Computed values

| compound | space group | theory | result |
|---|---|---|---|
| Rb2SeI4 | I4/mmm | r2SCAN+rVV10 | hole eff. mass (ab plane) 3.3 mₑ; hole effective mass along c 27 mₑ |
| monoclinic Ba$_{3}$Sn$_{2}$VO$_{9}$ | C2/m | r2SCAN+U | hole mass m$_{h}$ at 26 degrees from [10$\bar{1}$] 7.1 mₑ; hole effective mass along b 8.7 mₑ; hole mass m$_{h}$ at 6 degrees from [101] 11 mₑ |
| LaCu2AlS4 | I222 | DFT-r2SCAN | hole effective mass along b 0.36 mₑ; a-axis hole effective mass 0.53 mₑ; hole effective mass along c 0.60 mₑ |
| ZnZr2F11 | C2/c | DFT-r2SCAN | m$_{h}$* (6° from a) 6.7 mₑ; hole effective mass along b 18 mₑ; m* of holes at 6° from the normal to (001) 43 mₑ |
| orthorhombic holmium manganite | Pnma | r2SCAN+U | hole effective mass along b 1.8 mₑ; a-axis hole effective mass 2.6 mₑ; hole effective mass along c 4.6 mₑ |
| monoclinic Cs$_{3}$Ba(AsO$_{4}$)$_{2}$ | C2/m | DFT-r2SCAN | effective mass of holes at 6° to the bc-plane normal 7.8 mₑ; hole effective mass m$_{h}$* at 6° from [001] 19 mₑ; hole effective mass along b 21 mₑ |
| triclinic BaLaF$_{6}$ | P$\bar{1}$ | DFT-r2SCAN | hole mass m$_{h}$ at 2 degrees from [011] 5.0 mₑ; m$_{h}$* (25° from a) 26 mₑ |
| monoclinic NaPm(SO$_{4}$)$_{2}$ | P2$_{1}$/m | DFT-r2SCAN | m$_{h}$* (2° from a) 2.3 mₑ; m* of holes at 2° from the normal to (001) 23 mₑ |
| LaGa2AlS6 | C2/c | DFT-r2SCAN | effective mass of holes at 9° to the bc-plane normal 0.63 mₑ; hole effective mass along b 1.5 mₑ; hole effective mass m$_{h}$* at 9° from [001] 2.9 mₑ |
| rhombohedral Te$_{4}$O$_{9}$ | R$\bar{3}$ | r2SCAN+rVV10 | hole eff. mass (ab plane) 2.2 mₑ; hole effective mass along c 3.0 mₑ |
| KV(SO4)2 | R-3 | r2SCAN+U | hole eff. mass (ab plane) 4.1 mₑ |
| KCo3Fe(PO4)3 | Pnnm | r2SCAN+U | hole effective mass along c 33 mₑ |